Computed values

defect stannite zinc gallium selenide; the Wannier-Mott model (on r²SCAN's masses and permittivity) (remark: by the Wannier-Mott model); calculated electron–hole binding energy counted in the optical gap E_opt 0.03 eV
pyrochlore cadmium pyroantimonate; the Wannier-Mott model (on r²SCAN's masses and permittivity) (remark: by the Wannier-Mott model); calculated electron–hole binding energy counted in the optical gap E_opt 0.17 eV